According to harmonic transition-state theory on optB88-vdW//rev-vdW-DF2, the reaction Ti(N(CH3)2)2Cl2* → Ti(N(CH3)2)Cl2* + N(CH3)2* on Al-terminated γ-TiAl(110) precovered with 5.8 C2H5 per nm² (A = 1.37 nm²) (remark: the same calculation in rev-vdW-DF2 missed its lab check on clean surfaces' barriers; the surface itself rearranges; the layer rearranges into a higher form than its reference, and a lower one may exist; may include a further rebuilding of the surface; only an estimate, as no saddle converged; may be too fast, as any rise to the separated fragments isn't counted) has a log10 k$_{fwd}$ (s⁻¹) at 200 °C of -23.5, a log10 k$_{fwd}$ (s⁻¹) at 300 °C of -17.5, a log10 k$_{fwd}$ (s⁻¹) at 400 °C of -13.3 and a log10 of the reactive sticking probability at 300 °C, assuming no blocking by the layer of -28.4.

According to transition-state theory on RPBE//r2SCAN+rVV10, the reaction AlMe3 → AlMe2* + Me* (dissociative adsorption) on uncovered Ag(111) surface (surface supercell of 1.15 nm²) (remark: r2SCAN+rVV10 missed its lab check on barriers) has a log10 r (r in s⁻¹ per free site), from the gas phase at 1 Torr and 100 °C of -14.4, a log10 r (r in s⁻¹ per free site), from the gas phase at 1 Torr and 200 °C of -11.1, a log10 r (r in s⁻¹ per free site), from the gas phase at 1 Torr and 300 °C of -9.0 and a log10 r (r in s⁻¹ per free site), from the gas phase at 1 Torr and 400 °C of -7.4.

According to optB88-vdW//rev-vdW-DF2, Hdmap adsorbed on Al-terminated NiAl(100) (Hdmap: 1-dimethylamino-2-propanol) (remark: the same calculation in rev-vdW-DF2 missed its lab check) has an energy of adsorption (negative = exothermic) of -1.70 eV and a formation energy w.r.t. CH$_4$(g) + H$_2$O(g) + NH$_3$(g) + H$_2$(g) of 2.78 eV.

According to harmonic transition-state theory on optB88-vdW//rev-vdW-DF2, the reaction SiH2I2* → SiH2I* + I* on Si-terminated C54-TiSi2(111) precovered with 15.4 F per nm² (1.36 nm² cell) (remark: the same calculation in rev-vdW-DF2 missed its lab check on clean surfaces' barriers; the layer has a lower arrangement that the search missed; the surface itself rearranges; counts from the reactant's rearranged layer; the top may be too high, as its layer is in a higher form than the reactant's; may include a further rebuilding of the surface) has a log10 of the reactive sticking probability at 300 °C, assuming no blocking by the layer of -21.2.